| crystal | space group | case | theory | remark | top optical phonon [cm⁻¹] |
|---|---|---|---|---|---|
| triclinic Al4Te3SeAt4 | P1 | under 0.5 GPa | HSE06+D3 | without LO-TO splitting | 400 |
| Sr2Sc3InO8 | Cm | +0.75% biaxial strain in the (100) plane | SevenNet-0 (machine-learned potential) | without LO-TO splitting | 622 |